Simulation summary

crystal & symmetry & system & method & substitution energy E$_{sub}$ [eV] \\
\hline
SrNi$_{4}$O$_{8}$ & R-3m & hafnium on the nickel site (site 1 of 2), 1 of 8 replaced & PBEsol & -7.3 \\
Sn$_{2}$Ge$_{7}$Si$_{7}$ & Pm & phosphorus on the tin site (next to 3 Ge and 1 Si), 1 of 4 replaced & PBEsol & 0.0 \\